DFT (r2SCAN) gives tin replacing gallium (site 2 of 2) in Ga3AlP2Sb2 in Cmm2 (1 in 12) a substitution energy of 1.45 eV.
DFT (PBEsol) gives nickel replacing platinum in LiLaPtSn in F-43m (1 in 8) a substitution energy of 1.24 eV.
DFT (r2SCAN) predicts that mercury replacing aluminum in Rh2CuAl in P4/mmm (1 in 8) (remark: doubtful) has a substitution energy of 3.36 eV.
hybrid DFT (HSE06) gives Be substituting for Al (next to 1 N) in Al6C3N2 in R-3m (1 in 24) (remark: doubtful: it includes the strain energy of another functional's geometry) a substitution energy of 0.27 eV.
hybrid DFT (HSE06) gives zirconium replacing lanthanum in LaY2AlC in P2/m (1 in 6) a substitution energy of -0.61 eV.
hybrid DFT (HSE06) gives scandium replacing lutetium in LuPdSn in P31m (1 in 9) a substitution energy of 0.20 eV.
PET-MAD-S 1.6 (machine-learned potential) gives Cu substituting for Au in Sr2Au2Bi in P4/mbm (1 in 12) a substitution energy of 1.10 eV.
DFT (PBEsol) predicts that tantalum replacing vanadium in Zr2V3Ir in R-3m (1 in 12) has a substitution energy of 0.21 eV.
DFT (LDA) gives cadmium replacing gallium in AgZn2GaSe4 in Pm (1 in 4) (remark: doubtful: it includes the strain energy of another functional's geometry) a substitution energy of 0.28 eV.
DFT (PBEsol) predicts that germanium replacing phosphorus (site 1 of 2) in Al2PAs in R3 (1 in 8) has a substitution energy of 1.56 eV.
MACE-MPA-0 (machine-learned potential) gives rhenium replacing manganese in MnZnGa2 in P4/mmm (1 in 8) a substitution energy of 0.85 eV.
SevenNet-0 (machine-learned potential) predicts that cadmium replacing indium (site 3 of 5) in In5AlN5As in P1 (1 in 10) has a substitution energy of 0.68 eV.
PET-OMat-S (machine-learned potential) predicts that zinc replacing aluminum (site 4 of 4) in InGa3Al4N8 in P3m1 (1 in 12) has a substitution energy of 3.86 eV.
hybrid DFT (HSE06) gives Zn substituting for Al in IrCuAl2 in Fm-3m (1 in 16) a substitution energy of 0.79 eV.
DFT (LDA) gives O substituting for F in SrY2F8 in P4/mmm (1 in 24) (remark: doubtful: it includes the strain energy of another functional's geometry) a substitution energy of 4.18 eV.
hybrid DFT (HSE06) gives vanadium replacing zirconium (6-fold site) in ZrWC2 in P3 (1 in 9) (remark: doubtful: it includes the strain energy of another functional's geometry) a substitution energy of 0.56 eV.
PET-OMAD-S (machine-learned potential) gives phosphorus replacing selenium (next to 3 Ca and 3 La) in Ca2LaSe3 in P-3m1 (1 in 12) a substitution energy of 0.65 eV.
MACE-MPA-0 (machine-learned potential) gives tin replacing aluminum (next to 3 Ni and 3 Pd) in Zr2PdNi3Al2 in P3m1 (1 in 8) a substitution energy of 0.55 eV.
optB88-vdW predicts that Si substituting for Sb in Hf2CSb in R-3m (1 in 7) (remark: doubtful: it includes the strain energy of another functional's geometry) has a substitution energy of 0.05 eV.
hybrid DFT (HSE06) gives tin replacing chromium (site 1 of 2) in MnCr2TiSe6 in R3 (1 in 6) (remark: doubtful: it includes the strain energy of another functional's geometry) a substitution energy of 1.43 eV.
DFT (r2SCAN) predicts that lead replacing copper in CaLaCuSe2Te in Cmcm (1 in 6) has a substitution energy of 2.43 eV.
MS0 gives silicon replacing phosphorus in cobalt phosphoselenide in Pca21 (1 in 8) (remark: doubtful: it includes the strain energy of another functional's geometry) a substitution energy of 1.65 eV.
DFT (PBEsol) predicts that Ag substituting for Ru (site 1 of 2) in Ru2IrCo3 in Amm2 (1 in 12) has a substitution energy of 1.57 eV.
DFT (r2SCAN) gives I substituting for Te (next to 3 Ge and 3 Sc) in a sheet of ScGeTe3 (1 in 12) a substitution energy of -0.83 eV.
DFT (r2SCAN) gives zirconium replacing niobium in TaNbMoP3 in Amm2 (1 in 5) a substitution energy of -0.38 eV.
DFT (LDA) gives silicon replacing germanium in Be2SnGeP4 in I-4 (1 in 4) (remark: doubtful: it includes the strain energy of another functional's geometry) a substitution energy of -0.40 eV.
PET-OMat-S (machine-learned potential) predicts that Bi substituting for Pb in Pb2CdS2Se in I4/mmm (1 in 10) has a substitution energy of 0.57 eV.
hybrid DFT (HSE06) gives Y substituting for Ba (site 3 of 4) in Ba7In3O2 in P2/m (1 in 14) a substitution energy of -0.45 eV.
BEEF-vdW gives boron replacing carbon in TiTa2C2 in C2/c (1 in 12) (remark: doubtful: it includes the strain energy of another functional's geometry) a substitution energy of 0.74 eV.
DFT (PBEsol) predicts that Pb substituting for Au in ScAuSnS2Se in Cmcm (1 in 6) (remark: doubtful) has a substitution energy of 0.39 eV.
DFT (PBEsol) predicts that magnesium replacing indium (next to 4 P) in In5Ga3P6Sb2 in Fmm2 (1 in 10) (remark: doubtful) has a substitution energy of -0.22 eV.
SevenNet-l3i5 (machine-learned potential) predicts that indium replacing germanium in a sheet of SnGeTe3 (1 in 6) has a substitution energy of -0.08 eV.